Formula	Symmetry	System	Method	Density of states within about 0.4 eV of the Fermi energy [states/eV per atom]	Mean in-plane stress σ$_{∥}$ (positive = tensile) [GPa]
Ge3N2P2	Pm	-1% biaxial strain in the (001) plane	PBE	0.123	-1.901